formula, symmetry, case, theory, remark, result
(100) Y₃Ge₂ surface, P4/mbm, thickness t = 7.5 Å, GAM, -, work function 3.05 eV
Mg2HfO4, C2/m, "(100) surface, 21.1 Å film", DFT (LDA), doubtful: it includes the strain energy of another functional's geometry, surface energy 0.95 J/m2
V10Ge7, P-31m, "neutral V-on-Ge antisite (6-fold site), 34-atom cell", DFT-r2SCAN, -, mean outward shift of the defect site's first shell of neighbours -0.009 Å; largest shift of a host atom 0.049 Å
HfVS2Se2, Pm, -, r²SCAN+D3(BJ), -, volume 21.3 Å³/atom
Bi₂Si₂O₇, C2/m, "Sn_{Si}, 1 out of 6", M06-HF, -, computed widest gap near the Fermi level 9.802 eV; computed gap between filled and empty levels 9.802 eV
InGa2As3, P-4m2, "neutral Ga-on-As antisite (site 2 of 3), 24-atom cell", DFT-r2SCAN, -, mean outward shift of the defect site's first shell of neighbours 0.013 Å; largest shift of a host atom 0.084 Å
Hf₃Ta₂NbC₆, P3m1, "vanadium replacing Ta (site 1 of 2), 1 out of 6", DFT-r2SCAN, -, substitution energy 0.82 eV
HgP₂, P-3m1, "S_{P}, 1 out of 18", HSE06+D3(BJ), -, computed gap between filled and empty levels 0.000 eV